Simulation summary

We ran AM05 on PtZn2 (No. 164) and found that its average volume per atom is 14.1 Å³/atom.

When Nb3Pd (No. 223) (at the lattice parameters of V3Pd) is calculated with PET-OMAD-S (machine-learned potential) (remark: without LO-TO splitting), the top zone-centre optical mode is 361 1/cm.

We ran DFT-LDA on TaWVC3 (No. 146) and found that its enthalpy of formation is -0.18 eV/atom.

We ran AM05 on Ga3AlSb3As (No. 8) (remark: doubtful: it includes the strain energy of another functional's geometry) and found that its enthalpy of formation is -0.15 eV/atom.

We ran revTPSS on SnGeSi (P3m1) (+2% biaxial strain in the (0001) plane) and found that its theoretical band gap is 0.00 eV.

We ran r2SCAN meta-GGA on Sn6SiO8 (No. 216) (remark: without LO-TO splitting) and found that its top zone-centre optical mode is 832 1/cm.

When Cs2PbClI3Br2 (No. 42) is calculated with r2SCAN meta-GGA, the average volume per atom is 42.1 Å³/atom.

We ran r2SCAN meta-GGA on BeTe (No. 136) (+1% uniaxial deformation along [110]) and found that its average volume per atom is 23.9 Å³/atom.

We ran r2SCAN+SOC on CaHfNb2B8 (Immm) and found that its theoretical band gap is 0.00 eV.

We ran Hartree-Fock on ordered Cs0.5Rb1.5Te (No. 115) and found that its average volume per atom is 61.0 Å³/atom.

We ran DFT (PBEsol) on Y2CuGa (No. 123) and found that its bulk modulus is 74 GPa.

When Ge3Se4O2 (P1) is calculated with DFT-LDA (remark: doubtful: it includes the strain energy of another functional's geometry), the enthalpy of formation is -0.62 eV/atom.